DFT results

* gadolinium hafnate (Gd₂Hf₂O₇) (Fd-3m): r²SCAN maximum local magnetic moment 6.86 Bohr magnetons, saturation magnetisation μ_0M_s 0.00 T, FM stabilisation energy against the most favourable competing order -2 meV per magnetic atom
* NaCa₂CmSe₄ (I4/mmm): r²SCAN maximum local magnetic moment 6.75 Bohr magnetons, saturation magnetisation μ_0M_s 0.00 T, FM stabilisation energy against the most favourable competing order -2 meV per magnetic atom
* Li3Ti3Cl14 (P1): r2SCAN+U (remark: the magnetic order is undecided) maximum local magnetic moment 0.81 Bohr magnetons, saturation magnetisation μ_0M_s 0.02 T, FM stabilisation energy against the most favourable competing order 0.0 meV per magnetic atom
* VMnO₄ (P2₁/c): r2SCAN+rVV10 maximum local magnetic moment 2.63 Bohr magnetons, saturation magnetisation μ_0M_s 0.82 T, abs((N_↑ − N_↓)/(N_↑ + N_↓)) at E_F 100 %, FM stabilisation energy against the most favourable competing order 5.2 meV per magnetic atom
* HgHo₃ (P6₃/mmc): r²SCAN (remark: 4f moments left out; the magnetic order is undecided) maximum local magnetic moment 0.21 Bohr magnetons, saturation magnetisation μ_0M_s 0.10 T, abs((N_↑ − N_↓)/(N_↑ + N_↓)) at E_F 49 %, FM stabilisation energy against the most favourable competing order 0.0 meV per magnetic atom
* InAuMn (F-43m): r²SCAN maximum local magnetic moment 4.25 Bohr magnetons, saturation magnetisation μ_0M_s 0.75 T, abs((N_↑ − N_↓)/(N_↑ + N_↓)) at E_F 36 %, FM stabilisation energy against the most favourable competing order 42 meV per magnetic atom
* NaFeF4 (P-1): GGA-PBE maximum local magnetic moment 3.81 Bohr magnetons, saturation magnetisation μ_0M_s 0.23 T, FM stabilisation energy against the most favourable competing order -136 meV per magnetic atom
* ScYGe (Pnma): r²SCAN maximum local magnetic moment 0.56 Bohr magnetons, saturation magnetisation μ_0M_s 0.31 T, abs((N_↑ − N_↓)/(N_↑ + N_↓)) at E_F 4 %, FM stabilisation energy against the most favourable competing order 37 meV per magnetic atom
* WRuLiO₆ (R3): r²SCAN maximum local magnetic moment 1.36 Bohr magnetons, saturation magnetisation μ_0M_s 0.00 T, FM stabilisation energy against the most favourable competing order -91.1 meV per magnetic atom
* Li3B2I (P63/mmc): r²SCAN maximum local magnetic moment 0.01 Bohr magnetons, saturation magnetisation μ_0M_s 0.02 T, abs((N_↑ − N_↓)/(N_↑ + N_↓)) at E_F 47 %, FM stabilisation energy against the most favourable competing order 2 meV per magnetic atom
* V₅F₁₂ (P2): r2SCAN+U (remark: the magnetic order is undecided) maximum local magnetic moment 2.24 Bohr magnetons, saturation magnetisation μ_0M_s 0.00 T, FM stabilisation energy against the most favourable competing order -25.3 meV per magnetic atom
* Re₂V₃F₁₅ (C2): r2SCAN+U maximum local magnetic moment 2.17 Bohr magnetons, saturation magnetisation μ_0M_s 0.08 T, FM stabilisation energy against the most favourable competing order -76 meV per magnetic atom
* Mn(OH)₃·H₂O (P2₁): r2SCAN+U+rVV10 maximum local magnetic moment 3.38 Bohr magnetons, saturation magnetisation μ_0M_s 0.64 T, FM stabilisation energy against the most favourable competing order 1 meV per magnetic atom
* PdSc₂ (I4/mcm): GGA-PBE maximum local magnetic moment 0.20 Bohr magnetons, saturation magnetisation μ_0M_s 0.14 T, abs((N_↑ − N_↓)/(N_↑ + N_↓)) at E_F 48 %, FM stabilisation energy against the most favourable competing order 3 meV per magnetic atom
* Cr3RhN (Pm-3m): r²SCAN maximum local magnetic moment 2.32 Bohr magnetons, saturation magnetisation μ_0M_s 0.00 T, abs((N_↑ − N_↓)/(N_↑ + N_↓)) at E_F 0.0 %, FM stabilisation energy against the most favourable competing order -325 meV per magnetic atom
* PdFe₂SrO₅ (P4/mbm): r²SCAN maximum local magnetic moment 3.63 Bohr magnetons, saturation magnetisation μ_0M_s 0.00 T, FM stabilisation energy against the most favourable competing order -274 meV per magnetic atom